Simulation summary

amorphous HfO2 with 6.7 OH per nm², carrying the product of O-H* + MoOF4 → O-MoOF3* + HF, reaction MoOF3* + H2 → MoHOF2* + HF, 1.19 nm² cell, gas at 10 Pa
functional: transition-state theory on optB88-vdW//r2SCAN+rVV10
remark: not checked against measurements; an unconfirmed saddle; one patch of a glass that a learned potential made; the precursor's own reaction is doubtful; with estimated vibrations
log10 of the site-normalised net rate (s⁻¹) at 150 °C, parallel reactions not considered: -12.6
log10 of the site-normalised net rate (s⁻¹) at 250 °C, parallel reactions not considered: -9.1
log10 of the site-normalised net rate (s⁻¹) at 350 °C, parallel reactions not considered: -6.8
log10 of the site-normalised net rate (s⁻¹) at 450 °C, parallel reactions not considered: -5.2

non-crystalline SiO$_{2}$ with 4.1 surface OH groups per square nanometer, reaction O-H* + CCTBA → O-Co2(CO)6(C6H10·H)* (CCTBA = dicobalt hexacarbonyl tert-butylacetylene) at a full inhibitor layer of (dimethylamino)trimethylsilane (bound by SiMe3(NMe2) + H* → SiC3H9* + C2H7N; 2.8 per nm²), 10 Pa gas pressure, 1.45 nm² cell
functional: transition-state theory on rev-vdW-DF2//r2SCAN+rVV10
remark: not checked against measurements; a structure isn't fully relaxed; from a constrained structure, not a true saddle; one patch of a glass that a learned potential made; other bonds change too; the final products' energy is unknown; the slab has a lower form; with estimated vibrations
log10 of the site-normalised net rate (s⁻¹) at 150 °C, parallel reactions not considered: -49.8
log10 of the site-normalised net rate (s⁻¹) at 250 °C, parallel reactions not considered: -40.9
log10 of the site-normalised net rate (s⁻¹) at 350 °C, parallel reactions not considered: -34.9